Computed values

- CdGe2Br6 [P-3m1]: DFT-HSE06 theoretical smallest direct gap 3.040 eV
- Hf2GeSiO8 [I-4], under an applied pressure of 12 GPa: DFT-PBEsol change in volume -4.348 %
- MnBiInTe4, sheet: DFT-PBE magnetic moment 0.7 μB/atom
- cubic BaTiO3 [Pm-3m], -1.2% uniaxial strain along [110]: DFT-r2SCAN density 6.117 g/cm³, mean distance to the nearest neighbour 2.151 Å, shortest distance from Ba to its first shell of neighbours 2.790 Å, longest distance from Ba to its first shell of neighbours 2.829 Å, mean transverse strain 0.275 % [expt.: unstrained BaTiO3 (cubic perovskite, Pm-3m): density = 6 g/cm³ (approximate)]
- MoIrO5 [Amm2], (001) in-plane biaxial strain of +1.6%: DFT-PBEsol strain normal to the (001) plane -0.664 %
- Li8GeO6 [R-3], (0001) in-plane biaxial strain of +1.6%: DFT-HSE06 theoretical smallest direct gap 5.835 eV
- Fe2MgSr3O6 [P4/mmm]: DFT-PBEsol magnetic moment 0.5 μB/atom
- NiCoGeSi [P2_1/m]: DFT-PBE density of states within about 0.2 eV of the Fermi level 0.398 states/eV per atom